Within PBEsol, a neutral Sr-site vacancy (site 3 of 4) in Sr3Mg2 (P4/mmm, No. 123) (Mg-rich limit, 40-atom supercell) is found to have a defect formation energy of 1.44 eV. Within r2SCAN, a neutral Hf vacancy in HfIrGe (Pnma) (24-atom cell, from the pure elements) is found to have a defect formation energy of 2.80 eV. A neutral Ti-on-Ru antisite (next to 2 Al and 6 Ti) in Ti5Ru6Al (Immm, No. 71) (24 atoms per supercell, pure elements as reference) was studied in r2SCAN+SOC (remark: doubtful: it includes the strain energy of another functional's geometry), where its defect formation energy equals 2.18 eV. Within PBEsol, neutral H at an interstitial site in Pd2CuSn (Pmmm, No. 47) (32 atoms per supercell, pure elements as reference) is found to have a defect formation energy of -0.13 eV. Within r2SCAN, a neutral Ni-site vacancy (next to 2 Hf, 9 Ni and 1 P) in HfNi11P (C2/m, No. 12) (26 atoms per supercell, pure elements as reference) is found to have a defect formation energy of 1.14 eV. A neutral Li-on-Sc antisite in LiScTi2O6 (R3, No. 146) (40 atoms per supercell, pure elements as reference) was studied in r2SCAN (remark: doubtful), where its defect formation energy equals 8.74 eV. Within AM05, a neutral Ir-on-Mg antisite in MgFeIr2 (Fm-3m, No. 225) (32 atoms per supercell, pure elements as reference) (remark: doubtful: it includes the strain energy of another functional's geometry) is found to have a defect formation energy of 1.41 eV. Within r2SCAN, a neutral Ni-on-Rh antisite in Ba2RhNi (R3m, No. 160) (28 atoms per supercell, pure elements as reference) is found to have a defect formation energy of 0.67 eV. Within optB88-vdW, a neutral As-site vacancy in HfTiAsP (P63mc, No. 186) (32 atoms per supercell, pure elements as reference) (remark: doubtful: it includes the strain energy of another functional's geometry) is found to have a defect formation energy of 3.50 eV. Within r2SCAN, a neutral Au-on-As antisite in Cs3K2AuAs2 (R-3m) (32-atom cell, from the pure elements) is found to have a defect formation energy of 2.12 eV. A neutral As-on-P antisite (next to 4 Al) in In2Al3P2As3 (Imm2, No. 44) (30 atoms per supercell, pure elements as reference) was studied in HSE06 (remark: doubtful: it includes the strain energy of another functional's geometry), where its defect formation energy equals 0.08 eV. A neutral Si-site vacancy (site 2 of 4) in W3Ti5Si8 (Pmm2, No. 25) (32 atoms per supercell, pure elements as reference) was studied in BEEF-vdW (remark: doubtful: it includes the strain energy of another functional's geometry), where its defect formation energy equals 2.46 eV. Neutral C at an interstitial site in Sc3ZnO (P63/m, No. 176) (30 atoms per supercell, pure elements as reference) was studied in PBEsol, where its defect formation energy equals -0.22 eV. A neutral Ge-site vacancy (next to 4 Pt) in Ti4Pt3NiGe4 (Amm2, No. 38) (24 atoms per supercell, pure elements as reference) was studied in SevenNet-l3i5+D3(BJ) (machine-learned potential), where its defect formation energy equals 2.89 eV. Within BEEF-vdW, neutral interstitial Hf in Hf3PtSe8 (P-3m1, No. 164) (36 atoms per supercell, pure elements as reference) (remark: doubtful: it includes the strain energy of another functional's geometry) is found to have a defect formation energy of -0.19 eV. Within r2SCAN+D3(BJ)-ATM+SOC, a neutral Sc-on-Zr antisite (site 2 of 4) in ScHfZr6 (Amm2, No. 38) (32 atoms per supercell, pure elements as reference) (remark: doubtful: it includes the strain energy of another functional's geometry) is found to have a defect formation energy of -0.08 eV. A neutral Si-site vacancy in Sr2Mg2SiGe (P4mm, No. 99) (24 atoms per supercell, pure elements as reference) was studied in HSE06 (remark: doubtful: it includes the strain energy of another functional's geometry), where its defect formation energy equals 2.50 eV. A neutral Ti-on-Nb antisite (next to 2 Cu, 8 Nb and 4 Ti) in TiNb2Cu (P4mm, No. 99) (32 atoms per supercell, pure elements as reference) was studied in PET-OMat-S (machine-learned potential), where its defect formation energy equals 0.14 eV. A neutral Mn-on-Al antisite in MnAu5Al (P4/mmm, No. 123) (28 atoms per supercell, pure elements as reference) was studied in r2SCAN+rVV10, where its defect formation energy equals 0.68 eV. Within PBEsol, a neutral vanadium-site vacancy (site 1 of 3) in HfV3O8 (Cm, No. 8) (36 atoms per supercell, pure elements as reference) is found to have a defect formation energy of 3.40 eV. A neutral Te-site vacancy (site 2 of 2) in PdTe2 (Pnma, No. 62) (Te-rich limit, 24-atom supercell) was studied in HSE06 (remark: doubtful: it includes the strain energy of another functional's geometry), where its defect formation energy equals 1.11 eV. A neutral B-site vacancy in CaPt2B2C (I4/mmm, No. 139) (30 atoms per supercell, pure elements as reference) was studied in r2SCAN, where its defect formation energy equals 2.97 eV. Within MACE-MPA-0 (machine-learned potential), a neutral O-site vacancy (next to 2 Ge and 1 Pd) in a sheet of Pd2GeO6 (27 atoms per supercell, pure elements as reference) is found to have a defect formation energy of 1.72 eV. A neutral Ba vacancy in Ba3Nb4O12 (Im-3m) (38-atom cell, from the pure elements) was studied in r2SCAN, where its defect formation energy equals 4.33 eV. Neutral O at an interstitial site in In3GaAl4Sb8 (Pm, No. 6) (32 atoms per supercell, pure elements as reference) was studied in MS0 (remark: doubtful: it includes the strain energy of another functional's geometry), where its defect formation energy equals -2.29 eV. A neutral Cu-on-Zn antisite in Hf3Cu2Zn3 (P-62m) (24-atom cell, from the pure elements) was studied in r2SCAN, where its defect formation energy equals 0.27 eV. Within PET-OMat-S+D3(BJ) (machine-learned potential), a neutral Ga-site vacancy (site 1 of 2) in Ga4Al3As7 (C2, No. 5) (56 atoms per supercell, pure elements as reference) is found to have a defect formation energy of 3.10 eV. Within N12, a neutral V vacancy (site 1 of 8) in V2IrCoSi2 (Pm) (48-atom cell, from the pure elements) (remark: doubtful: it includes the strain energy of another functional's geometry) is found to have a defect formation energy of 4.55 eV. A neutral Nb-site vacancy (next to 6 N) in Nb2CN (P-6m2, No. 187) (32 atoms per supercell, pure elements as reference) was studied in PET-MAD-S 1.6 (machine-learned potential), where its defect formation energy equals 3.53 eV. A neutral Si-site vacancy (site 1 of 5) in ordered Sn0.0625Si0.4375Ge0.5 (Pmm2, No. 25) (32 atoms per supercell, pure elements as reference) was studied in rev-vdW-DF2 (remark: doubtful: it includes the strain energy of another functional's geometry), where its defect formation energy equals 0.93 eV. Within PBEsol, a neutral Pd-site vacancy in RhPd3 (Pm-3m, No. 221) (Rh-rich limit, 32-atom supercell) is found to have a defect formation energy of 1.63 eV. Within r2SCAN, a neutral Se vacancy in SrLaTeSe (R3m) (28-atom cell, from the pure elements) is found to have a defect formation energy of 5.09 eV.